Within DFT-r2SCAN, W3Ni2N [P4132] is found to have a DOS at EF with SOC of 0.39 per eV per atom and an E_coh with spin-orbit coupling of 6.29 eV/atom. orthorhombic Ca3Pt2Al2 [Pbcm, No. 57] was studied in DFT-r2SCAN, where its DOS at EF with SOC equals 0.43 per eV per atom and its E_coh with spin-orbit coupling equals 4.27 eV/atom. tetragonal Hf4NbGa3 [I4/mcm, No. 140] was studied in DFT-r2SCAN, where its DOS at EF with SOC equals 0.70 per eV per atom. tetragonal HfTiIr4Zn2 [P4/mmm, No. 123] was studied in DFT-r2SCAN, where its DOS at EF with SOC equals 0.09 per eV per atom and its E_coh with spin-orbit coupling equals 5.68 eV/atom. Within DFT-r2SCAN, tetragonal MoPt2Cu [P4/mmm, No. 123] is found to have a DOS at EF with SOC of 0.53 per eV per atom. hexagonal Sr5Ga5Bi [P-6m2, No. 187] was studied in DFT-r2SCAN, where its DOS at EF with SOC equals 0.14 per eV per atom. Hf4MnRu5 [P4/mmm] was studied in DFT-r2SCAN, where its DOS at EF with SOC equals 0.38 per eV per atom and its E_coh with spin-orbit coupling equals 6.49 eV/atom. orthorhombic LaIr2Si [Cmcm, No. 63] was studied in DFT-r2SCAN, where its DOS at EF with SOC equals 0.48 per eV per atom and its E_coh with spin-orbit coupling equals 6.37 eV/atom. tetragonal CrPd15Sb4 [P4/mmm, No. 123] was studied in DFT-r2SCAN, where its DOS at EF with SOC equals 0.42 per eV per atom. Within DFT-r2SCAN, tetragonal IrPt3Zn4 [P4/mmm, No. 123] is found to have a DOS at EF with SOC of 0.34 per eV per atom and an E_coh with spin-orbit coupling of 3.94 eV/atom. Within DFT-r2SCAN, Y2CoSn6 [Cmmm] is found to have a DOS at EF with SOC of 0.40 per eV per atom. Within DFT-r2SCAN, cubic Y4PtGa12 [Im-3m, No. 229] is found to have a DOS at EF with SOC of 0.19 per eV per atom. Within DFT-r2SCAN, monoclinic HfFe3Zn9 [C2/m, No. 12] is found to have a DOS at EF with SOC of 0.39 per eV per atom and an E_coh with spin-orbit coupling of 2.58 eV/atom. LaYInSn [Amm2] was studied in DFT-r2SCAN, where its DOS at EF with SOC equals 0.62 per eV per atom. Within r2SCAN+rVV10, Te [Cmmm] is found to have a DOS at EF with SOC of 0.49 per eV per atom. Within DFT-r2SCAN, CaPtAl [Pnma] is found to have a DOS at EF with SOC of 0.43 per eV per atom and an E_coh with spin-orbit coupling of 4.62 eV/atom. monoclinic K2PaNpTe4 [P2/m, No. 10] was studied in r2SCAN+rVV10, where its DOS at EF with SOC equals 0.34 per eV per atom. Within DFT-r2SCAN, tetragonal CrIrPt2 [P4mm, No. 99] is found to have a DOS at EF with SOC of 0.79 per eV per atom and an E_coh with spin-orbit coupling of 5.27 eV/atom. Within DFT-r2SCAN, rhombohedral Cs2CuU3O12 [R-3m, No. 166] is found to have a DOS at EF with SOC of 0.32 per eV per atom. Ba3Bi2RuO9 [P-3c1] was studied in DFT-r2SCAN, where its DOS at EF with SOC equals 0.14 per eV per atom. orthorhombic Ir3Zn [Imm2, No. 44] was studied in DFT-r2SCAN, where its DOS at EF with SOC equals 0.49 per eV per atom and its E_coh with spin-orbit coupling equals 5.28 eV/atom. Within DFT-r2SCAN, rhombohedral SrNiIrCu [R3m, No. 160] is found to have a DOS at EF with SOC of 0.46 per eV per atom. Within DFT-r2SCAN, tetragonal HfTiFe2 [P4/mmm, No. 123] is found to have a DOS at EF with SOC of 0.17 per eV per atom and an E_coh with spin-orbit coupling of 5.12 eV/atom. Within DFT-r2SCAN, Hf2TiRu [P4/mmm] is found to have a DOS at EF with SOC of 0.92 per eV per atom and an E_coh with spin-orbit coupling of 6.09 eV/atom. Within DFT-r2SCAN, Ca2MnIr3Si4 [P-4m2] is found to have a DOS at EF with SOC of 0.45 per eV per atom and an E_coh with spin-orbit coupling of 5.33 eV/atom. Within DFT-r2SCAN, orthorhombic Cr2RhIr [Pmm2, No. 25] is found to have a DOS at EF with SOC of 0.70 per eV per atom and an E_coh with spin-orbit coupling of 4.86 eV/atom. hexagonal PbTaSe2 [P-6m2, No. 187] was studied in DFT-r2SCAN, where its DOS at EF with SOC equals 0.43 per eV per atom. Within DFT-r2SCAN, tetragonal PaRh2Pt [P4/mmm, No. 123] is found to have a DOS at EF with SOC of 0.81 per eV per atom. orthorhombic FeNb4Te4 [Pbam, No. 55] was studied in r2SCAN+rVV10, where its DOS at EF with SOC equals 0.47 per eV per atom. Within DFT-r2SCAN, tetragonal TiTaSn [I4/mmm, No. 139] is found to have a DOS at EF with SOC of 0.52 per eV per atom. rhombohedral Y8Ge3SbTe4 [R-3m, No. 166] was studied in r2SCAN+rVV10, where its DOS at EF with SOC equals 0.17 per eV per atom. monoclinic La4Sb2AsN2 [C2/m, No. 12] was studied in r2SCAN+rVV10, where its DOS at EF with SOC equals 0.32 per eV per atom.